DFT results

compound, case, functional, remark, result
SiH3(NMe2) adsorbed on β-Si3N4(0001) with 6.0 F and 6.0 NH per nm², molecularly adsorbed at 0.67 per nm², r2SCAN+rVV10, -, shortest nonbonded Si···H distance between adsorbate Si and surface H 2.90 Å; largest adsorption-induced change in Si-H bond length 0.017 Å; largest adsorption-induced change in Si-N bond length -0.011 Å
SiF4/θ-TaN(0001) with a full monolayer of NH on the next-layer N positions, molecularly adsorbed at 1.12 per nm², r2SCAN+rVV10, an idealized termination, shortest nonbonded Si···H distance between adsorbate Si and surface H 3.04 Å; largest adsorption-induced change in Si-F bond length 0.002 Å